crystal, space group, functional, colour CIELAB (L*), colour CIELAB (a*), colour CIELAB (b*), colour CIELAB (C*)
Sr3Y4S8, C2/m, r2SCAN+rVV10, 33, -2, -15, 15
Y₂Rh₅GeB₂, P4/mbm, r2SCAN, 75, -1, 2, 2
Y₃RuZn, Fmmm, r2SCAN, 77, 0.00, 2, 2
LaSc₂S₃, P3̄m1, r2SCAN, 76, 11, 52, 53
Sc₅Ir₂Au₂, Cmce, r2SCAN, 77, 4, 3, 5
YNi₂Al, R3̄m, r2SCAN, 81, -1, 3, 4
La₂MgPd₃Al₄, P4̄m2, r2SCAN, 79, -1, 4, 4
Mg2Rh5PtB2, P4/mbm, r2SCAN, 81, -1, 4, 4
BiSb, R3̄m, r2SCAN+rVV10, 90, -3, -3, 4
Ca₄YZn₅, P4/mmm, r2SCAN, 75, 0.00, -6, 6
Y₂IrPd₃Ge₄, P4mm, r2SCAN, 74, 8, 13, 15
Li₂RhH₄, I4/mmm, r2SCAN, 76, -9, 0.00, 9
ZrSn₂, P6₂22, r2SCAN, 79, -2, 2, 3
Rh₂TiGe, I4/mmm, r2SCAN, 78, 1, -2, 3
NbO, Pm3̄m, r2SCAN, 81, -8, 7, 11
Pd₂GeSi, Pmc2₁, r2SCAN, 77, 0.00, -2, 2